Simulation summary

* tetragonal ScRu4B4 (space group I41/acd): r2SCAN absorption cross section per unit volume of a small sphere in water from 400 to 700 nm 11 μm²/μm³, absorption cross section per unit volume of a small sphere in water from 700 to 1350 nm 3.3 μm²/μm³
* Sr2Pt4Zn3Ga (space group P-4m2): r2SCAN absorption cross section per unit volume of a small sphere in water from 400 to 700 nm 22 μm²/μm³, absorption cross section per unit volume of a small sphere in water from 700 to 1350 nm 4.8 μm²/μm³
* trigonal Mg3Cu2 (space group P-3m1): r2SCAN absorption cross section per unit volume of a small sphere in water from 400 to 700 nm 20 μm²/μm³, absorption cross section per unit volume of a small sphere in water from 700 to 1350 nm 3.6 μm²/μm³
* tetragonal Ti2RuPt (space group P4/mmm): r2SCAN absorption cross section per unit volume of a small sphere in water from 400 to 700 nm 9.7 μm²/μm³, absorption cross section per unit volume of a small sphere in water from 700 to 1350 nm 5.6 μm²/μm³